Simulation summary

When Cs$_2$AgAs (Cmcm) is calculated with PET-OMAD-S (machine-learned potential), the formation energy is -0.36 eV/atom. We ran DFT-PBEsol on chalcopyrite CdSnAs$_2$ and found that its formation energy is -0.09 eV/atom. In the lab, it shows a formation enthalpy of -60.7 kJ/mol.